a Si vacancy near the interface of SiO2 on the polar faces of 4H-SiC, 3.8 Å into the 4H-SiC from interface 2, the C face, (000-1), of 4H-SiC against SiO2, at a site bonded to 4 C by TASK (remark: one site in one model; shallow levels aren't counted; the defect moves or rebonds away from this site) → stable charge state at the VBM of 4H-SiC 2 e, stable charge state for EF at the 4H-SiC conduction band minimum -3 e